Calculated properties

## VN (P63mc), lattice parameters set to MoN values
PBE results
density of states within about 0.4 eV of the Fermi energy: 0.548 states/eV per atom